Task: estimate the MACE-MPA-0 (machine-learned potential) result for ScNbCu4Ga2 (space group P4/mmm, #123).
Answer: heat of formation -0.09 eV/atom

Q: What does r2SCAN+D3(BJ) give for CuAgN2C2O2 (space group P-1, #2) (P-1 chemical order, 100% hetero-pairs)?
A: The heat of formation is 0.31 eV/atom.

Q: What does DFT-LDA give for Rb3TaSeTe3 (space group R3m, #160) (remark: doubtful: it includes the strain energy of another functional's geometry)?
A: The heat of formation is -0.82 eV/atom.

Task: estimate the MACE-MPA-0 (machine-learned potential) result for Ru7Ir (space group P-6m2, #187).
Answer: heat of formation -0.01 eV/atom

Task: estimate the DFT (r2SCAN) result for RbNaIrF6 (space group P312, #149).
Answer: heat of formation -2.36 eV/atom

Task: estimate the SevenNet-l3i5+D3(BJ) (machine-learned potential) result for HfGeO4 (space group I-4m2).
Answer: heat of formation -2.53 eV/atom

Task: estimate the vdW-DF-cx result for Sr3In2O6 (space group I4/mmm, #139) (remark: doubtful: it includes the strain energy of another functional's geometry).
Answer: heat of formation -2.40 eV/atom

Task: estimate the DFT (PBEsol) result for Al6As3Sb2Bi (space group C2/m, #12).
Answer: heat of formation -0.08 eV/atom